- a free-standing (011) film of 8 cation layers cut from polar orthorhombic (Pca21) HfO2, polar axis c, with 1 NH3 taken up on each face per 37 Å² cell: r2SCAN+rVV10 (remark: the same calculation in HSE06 missed its lab check; it may have no barrier to the lower form; sensitive to the arrangement of H; only metastable; the k-mesh can miss a band edge) ionisation energy (from the bulk band edge, polarization's positive face) 5.46 eV, ionisation energy (from the bulk band edge, polarization's negative face) 7.87 eV
- free-standing (100) slab of monoclinic (P21/c) ZrO$_2$ with 6 cation layers, 1 O replaced by NH on each surface per 28 Å² cell: one-shot HSE06 on r2SCAN+rVV10 orbitals and geometries (remark: this method missed its lab check; sensitive to the arrangement of H; the k-mesh can miss a band edge) ionisation energy (from the bulk band edge, mean of both faces) 7.07 eV